Compound & Space group & System & Method & Remark & Result \\
\hline
Ta4Nb4AsP7 & Cm & Mo substituting for Ta (site 2 of 4), 1 in 8 & PBEsol & - & mean density of states in a window of roughly ±0.4 eV centred on E$_{F}$ 0.260 states/eV per atom \\
tetragonal Ca$_{3}$PdAg$_{2}$ & P4/mmm & Au-on-Pd substitution (Au$_{Pd}$), 1/4 substitution & PBEsol & - & mean density of states in a window of roughly ±0.4 eV centred on E$_{F}$ 0.573 states/eV per atom \\
rhombohedral Sr$_{2}$IrNi & R3m & Pd-on-Ir substitution (Pd$_{Ir}$), 1/7 substitution & r²SCAN & - & mean density of states in a window of roughly ±0.4 eV centred on E$_{F}$ 1.012 states/eV per atom \\
tetragonal La$_{8}$Ge$_{5}$Sb & I$\bar{4}$ & neutral missing La atom (v$_{La}$) (3-fold site), supercell of 28 atoms & rev-vdW-DF2 & doubtful & mean density of states in a window of roughly ±0.4 eV centred on E$_{F}$ 0.637 states/eV per atom \\
monoclinic Sc$_{2}$Cu$_{4}$Ni$_{2}$Ge & C2/m & - & r²SCAN & - & mean density of states in a window of roughly ±0.4 eV centred on E$_{F}$ 0.483 states/eV per atom; enthalpy of mixing ΔH$_{mix}$ from the C2/m end members Sc$_{2}$Ni$_{6}$Ge and Sc$_{2}$Cu$_{6}$Ge -20.93 meV atom⁻¹ \\
trigonal Sn$_{2}$AsTe & P$\bar{3}$m1 & neutral antisite Sn on the As sublattice (Sn$_{As}$) (site 1 of 2), supercell of 36 atoms & BEEF-vdW & - & mean density of states in a window of roughly ±0.4 eV centred on E$_{F}$ 0.424 states/eV per atom \\
tetragonal MgZr$_{3}$Ti$_{2}$ & P4/mmm & - & r²SCAN & - & mean density of states in a window of roughly ±0.4 eV centred on E$_{F}$ 1.038 states/eV per atom \\
Zr2NiAl8 & P4/mmm & neutral Zr interstitial, 44-atom cell & PBEsol & - & mean density of states in a window of roughly ±0.4 eV centred on E$_{F}$ 0.389 states/eV per atom \\
Ti4GeC2Bi & P-6m2 & neutral Ti-on-Bi antisite, 32-atom cell & WC & - & mean density of states in a window of roughly ±0.4 eV centred on E$_{F}$ 0.623 states/eV per atom \\
orthorhombic Ba$_{2}$MnSi$_{3}$ & Fmmm & - & PBEsol & - & mean density of states in a window of roughly ±0.4 eV centred on E$_{F}$ 0.615 states/eV per atom; near-E$_{F}$ spin polarization -27.77 %; largest atomic spin magnetic moment 3.447 μ_B \\
triclinic Ag$_{3}$Cu$_{4}$ & P1 & neutral missing Cu atom (v$_{Cu}$) (next to 5 Ag and 7 Cu), supercell of 35 atoms & r²SCAN & - & mean density of states in a window of roughly ±0.4 eV centred on E$_{F}$ 0.282 states/eV per atom \\
tetragonal Ag2 Be1 Sn1 Te4 & I$\bar{4}$2m, no. 121 & substitutional Pb impurity at the Ag site, 1 in 8 & M06-SX & doubtful: the average over energy may be far from the value at the Fermi level itself, and can even change the other way & mean density of states in a window of roughly ±0.4 eV centred on E$_{F}$ 0.121 states/eV per atom \\
tetragonal HfNi$_{2}$Si$_{2}$ & I4/mmm & Cu-on-Si substitution (Cu$_{Si}$), 1/10 substitution & PBEsol & - & mean density of states in a window of roughly ±0.4 eV centred on E$_{F}$ 0.609 states/eV per atom \\
cubic LiCu$_{3}$MnSe$_{4}$ & P$\bar{4}$3m & neutral missing Mn atom (v$_{Mn}$), supercell of 36 atoms & r²SCAN & - & mean density of states in a window of roughly ±0.4 eV centred on E$_{F}$ 0.579 states/eV per atom; near-E$_{F}$ spin polarization 33.24 %; cell spin magnetic moment 8.537 μ_B; largest atomic spin magnetic moment 3.524 μ_B \\
ZrRhNiIn & F-43m & Ga substituting for In, 1 in 8 & HSE06 & - & mean density of states in a window of roughly ±0.4 eV centred on E$_{F}$ 0.592 states/eV per atom \\
hexagonal Ti$_{2}$NAs & P6$_{3}$/mmc & - & PBEsol & - & mean density of states in a window of roughly ±0.4 eV centred on E$_{F}$ 0.393 states/eV per atom \\
orthorhombic Sr$_{3}$Ag$_{9}$Zn$_{2}$ & Immm & - & HSE06 & - & mean density of states in a window of roughly ±0.4 eV centred on E$_{F}$ 0.334 states/eV per atom \\
L11 PdAg & - & - & LDA & - & mean density of states in a window of roughly ±0.4 eV centred on E$_{F}$ 0.509 states/eV per atom \\
rhombohedral La$_{3}$Ru$_{2}$ & R$\bar{3}$c & - & optB88-vdW & - & mean density of states in a window of roughly ±0.4 eV centred on E$_{F}$ 0.673 states/eV per atom \\
tetragonal TiMoCu & P4/nmm & neutral antisite Cu on the Ti sublattice (Cu$_{Ti}$), supercell of 24 atoms & HISS & - & mean density of states in a window of roughly ±0.4 eV centred on E$_{F}$ 0.442 states/eV per atom \\
tetragonal Nb$_{3}$Au$_{2}$ & I4/mmm & Lu-on-Nb substitution (Lu$_{Nb}$) (next to 5 Au and 9 Nb), 1/15 substitution & HSE06 & - & mean density of states in a window of roughly ±0.4 eV centred on E$_{F}$ 0.521 states/eV per atom \\
Hf4NbN4 & I4/m & neutral Hf vacancy, 36-atom cell & PBEsol & - & mean density of states in a window of roughly ±0.4 eV centred on E$_{F}$ 0.373 states/eV per atom \\
monoclinic Ti$_{2}$GaSi$_{2}$ & C2/m & - & r²SCAN & - & mean density of states in a window of roughly ±0.4 eV centred on E$_{F}$ 0.505 states/eV per atom \\
orthorhombic HfTiVSi$_{2}$Ge & Pmmn & - & r²SCAN & - & mean density of states in a window of roughly ±0.4 eV centred on E$_{F}$ 0.616 states/eV per atom; largest normal-mode wavenumber at the simulation cell's Brillouin-zone center 382.9 1/cm \\
monoclinic Mg$_{6}$RhPt & C2/m & neutral missing Rh atom (v$_{Rh}$), supercell of 32 atoms & WC & - & mean density of states in a window of roughly ±0.4 eV centred on E$_{F}$ 0.370 states/eV per atom \\
tetragonal La$_{2}$Ir$_{4}$GaSi$_{3}$ & P$\bar{4}$m2 & neutral missing Ir atom (v$_{Ir}$) (site 2 of 3), supercell of 30 atoms & PBEsol & - & mean density of states in a window of roughly ±0.4 eV centred on E$_{F}$ 0.575 states/eV per atom \\
orthorhombic Ir$_{2}$Ni$_{12}$CuAg & Cmmm & - & r²SCAN & - & mean density of states in a window of roughly ±0.4 eV centred on E$_{F}$ 1.084 states/eV per atom; near-E$_{F}$ spin polarization -61.13 %; largest atomic spin magnetic moment 0.783 μ_B; enthalpy of mixing ΔH$_{mix}$ from the Fmmm end members IrNi$_{6}$Cu and IrNi$_{6}$Ag 4.717 meV atom⁻¹ \\
trigonal Hf$_{2}$TiSe$_{3}$Te$_{3}$ & P3m1 & As-on-Te substitution (As$_{Te}$) (site 3 of 3), 1/12 substitution & rVV10 & - & mean density of states in a window of roughly ±0.4 eV centred on E$_{F}$ 0.290 states/eV per atom \\
tetragonal ordered MgIn$_{4.5}$Ga$_{0.5}$ & P4/mmm & - & r²SCAN & - & mean density of states in a window of roughly ±0.4 eV centred on E$_{F}$ 0.395 states/eV per atom \\
Hf2Co5B4 & Fmmm & Mn substituting for Co (site 1 of 3), 1 in 15 & PBEsol & - & mean density of states in a window of roughly ±0.4 eV centred on E$_{F}$ 0.533 states/eV per atom \\
HfZr4C5 & I4/mmm & neutral C interstitial, 50-atom cell & HSE06 & - & mean density of states in a window of roughly ±0.4 eV centred on E$_{F}$ 0.124 states/eV per atom \\
trigonal NiCu$_{5}$Al$_{4}$ & P3m1 & - & HSE06 & doubtful: the cells may be in different spin or electronic states, so their differences needn't come from the stated change & mean density of states in a window of roughly ±0.4 eV centred on E$_{F}$ 0.330 states/eV per atom \\